First-principles data

Compound & Symmetry & System & Functional & Remark & Result & observed \\
\hline
hexagonal WN & P$\bar{6}$m2, no. 187 & +4.5% uniaxial strain parallel to [0001] & HSE06 & - & average DOS within approximately ±0.2 eV of the Fermi level 0.463 states/eV per atom; average Fermi velocity 8.033 10⁵ m/s; energy difference ΔE with respect to the unstrained lattice 34.23 meV per atom; uniaxial stress (tension positive) 26.16 GPa & - \\
Cu$_4$ReTe$_3$Se & Cm, no. 8 & - & MACE-MPA-0 (machine-learned potential) & - & Hill-averaged shear modulus G$_H$ 19.88 GPa; isotropic Young's modulus in the Voigt–Reuss–Hill (VRH) scheme 52.42 GPa; polycrystalline Poisson's ratio ν (Hill average) 0.318; aggregate compressional wave velocity V$_P$ 3.176 km s⁻¹; v$_t$ (polycrystal) 1.640 km s⁻¹; elastic-constant Debye temperature T$_D$ 193.6 K & - \\
Os$_2$PO$_5$ & I4$_1$/amd, no. 141 & -1% uniaxial strain parallel to [001] & PBEsol & - & average DOS within approximately ±0.4 eV of the Fermi level 0.115 states/eV per atom; uniaxial stress (tension positive) -1.334 GPa & - \\
Nb9AsO25 & P4/n & +3% uniaxial strain along [110] & r²SCAN & - & hole conductivity effective mass (directional harmonic mean) 3.282 mₑ; energy difference ΔE with respect to the unstrained lattice 7.799 meV per atom; uniaxial stress (tension positive) 6.011 GPa & - \\
Sc$_3$CuO & Cmcm, no. 63 & - & PET-OMat-S (machine-learned potential) & - & average volume per atom 16.3 Å³/atom & - \\
ZnTiF6 & P-31c & - & LDA & - & average volume per atom 10.9 Å³/atom & - \\
MnCdS$_2$ & P$\bar{4}$m2, no. 115 & - & r2SCAN+rVV10 & not the ground state & maximum local spin moment 4.451 Bohr magnetons; median energy of optical excitations 5.578 eV & - \\
C$_{38}$H$_{40}$Cl$_6$N$_6$O$_2$S$_2$ & P$\bar{1}$, no. 2 & - & PET-OMAD-S+D3(BJ) (machine-learned potential) & doubtful: the cell isn't fully relaxed; without LO-TO splitting & highest optical phonon frequency at Γ 3082 cm^-1 & - \\
CoIrNi4Zn2C2 & I4/mmm & - & PET-OMat-S (machine-learned potential) & without LO-TO splitting & highest optical phonon frequency at Γ 844 cm^-1 & - \\
C$_4$H$_8$I$_4$Sn & P$\bar{4}$2$_1$c, no. 114 & 6 GPa & rVV10 & - & lowest zone-center optical phonon frequency (negative if imaginary) -37.38 cm^-1 & - \\
Sc$_3$Ni$_4$Zn$_2$ & C2/m, no. 12 & - & AM05 & doubtful: it includes the strain energy of another functional's geometry & heat of formation -0.40 eV atom⁻¹ & - \\
IrNi4 & Immm & - & vdW-DF-C09 & - & average DOS within approximately ±0.2 eV of the Fermi level 1.764 states/eV per atom; electron spin polarization in an energy window around E$_F$ -28.95 %; maximum local spin moment 0.593 Bohr magnetons & - \\
Ti$_5$Ni$_3$Pd$_3$Al & Imm2, no. 44 & - & rSCAN & - & average DOS within approximately ±0.4 eV of the Fermi level 1.051 states/eV per atom & - \\
Ni$_2$PtCu$_4$Al$_3$ & P3m1, no. 156 & - & MACE-MPA-0 (machine-learned potential) & - & average volume per atom 14.3 Å³/atom & - \\
Hf$_3$VN & C2/m, no. 12 & - & r²SCAN & - & average volume per atom 17.0 Å³/atom & - \\
ordered Cd$_{0.625}$Zn$_{0.375}$Se$_{0.75}$Te$_{0.25}$ & R3m, no. 160 & - & CAM-B3LYP & - & theoretical E$_g$^dir 2.950 eV & - \\
PbSnMgTe$_3$ & C2/m, no. 12 & C2 ordered phase, 57% dissimilar pairs & PBEsol & doubtful: a label or description may not fit the structure that was computed & absorption edge at α = 10 μm⁻¹ 1.110 eV; spectral reflectance at 589 nm 60.22 %; refractive index at 589 nm 5.652; absorption index k at 589 nm 3.547; refractive index at 193 nm 1.163; absorption index k at 193 nm 2.251 & - \\
Ti2TaMoGe2 & Pmc21 & - & PBEsol & - & average volume per atom 16.0 Å³/atom & - \\
IrWO4 & I41md & - & vdW-DF-cx & doubtful: it includes the strain energy of another functional's geometry & heat of formation -1.44 eV atom⁻¹ & - \\
LaCrC$_2$ & Amm2, no. 38 & - & PBEsol & - & bulk modulus B 142 GPa & - \\
Ti$_3$CrN$_2$ & Imma, no. 74 & - & PBEsol & - & average volume per atom 11.4 Å³/atom & - \\
TaCo & Pm-3m & -2% biaxial strain in the (001) plane & r2SCAN+SOC & not the ground state & theoretical bandgap 0.00 eV & - \\
Fe$_2$Ni$_7$ & P$\bar{6}$2m, no. 189 & - & r²SCAN & - & unit cell dimension a 6.791 Å; c-axis lattice parameter 2.446 Å; ρ 8.882 g/cc; mean distance to the closest neighbouring atom 2.391 Å; shortest Fe–neighbor distance in the first coordination shell 2.362 Å; maximum first-shell bond length around iron 2.503 Å & - \\
NiCu$_6$Zn & P4/mmm, no. 123 & under biaxial strain of -1.5% in the (001) plane & BLYP & - & average DOS within approximately ±0.2 eV of the Fermi level 0.357 states/eV per atom & - \\
LaLuO$_3$ & P3m1, no. 156 & under biaxial strain of +0.8% in the (11$\bar{2}$0) plane & mBJ & - & theoretical bandgap 4.81 eV & unstrained LaLuO3 (perovskite, Pnma): optical gap = 5.6 eV \\
WSb$_4$ & C2/c, no. 15 & - & HSE06 & - & average DOS within approximately ±0.2 eV of the Fermi level 0.161 states/eV per atom & - \\
C$_2$H$_7$N$_3$S$_2$ & P$\bar{1}$, no. 2 & 2 GPa & PBEsol+D3 & - & electron effective mass 1.45 mₑ & - \\
A15 Cr$_3$Si & - & - & HSE06 & - & average DOS within approximately ±0.2 eV of the Fermi level 0.408 states/eV per atom & - \\
C$_{24}$H$_{22}$N$_2$O$_4$ & P$\bar{1}$, no. 2 & 1.5 GPa & TM & doubtful & hole conductivity effective mass (directional harmonic mean) 1.995 mₑ & - \\
CrCu$_3$ & Pm$\bar{3}$m, no. 221 & - & BEEF-vdW & not the ground state; without LO-TO splitting & highest optical phonon frequency at Γ 241 cm^-1 & - \\
H$_3$CdSBr$_3$ & P1, no. 1 & in the H$_3$CdSI$_3$ lattice & HLE16 & doubtful & hole conductivity effective mass (directional harmonic mean) 5.177 mₑ & - \\
LaYO3 & Imma & +2% biaxial strain in the (100) plane & HSE06 & - & average volume per atom 15.7 Å³/atom & - \\